DFT results

Task: estimate the PBEsol result for La2Mn2CSi2 in C2/m, No. 12.
Answer: ρ 6.197 g/cm³, mean nearest-neighbour distance 2.203 Å, lattice parameter a 11.02 Å, cell parameter along the b axis 4.032 Å, lattice parameter c 7.194 Å and lattice parameter β (conventional cell) 130.2 degrees

Q: What does r2SCAN give for BiFe2F9 (bismuth iron fluoride) in P321, No. 150 (remark: not the ground state)?
A: The ρ is 4.914 g/cm³, the mean nearest-neighbour distance is 1.963 Å, the lattice parameter a is 5.102 Å, the lattice parameter c is 7.371 Å and the avg. NN distance at the Fe site (6 neighbors) is 1.938 Å.